cobalt nickel silicide CoNiSi2 (Pmc21); r2SCAN; density of states within about 0.2 eV of the Fermi level: 0.306 states/eV per atom